low-density amorphous structure of InGaZnO4 at 4.75 grams per cubic centimetre, Zn atom (bonded to 4 O at 1.90 to 2.07 Å), quenched structure 6, no defects / r2SCAN with semicore states (remark: such values missed their lab check; a learned potential made the glass) / quadrupole coupling C_Q of ⁶⁷Zn: 22.8 MHz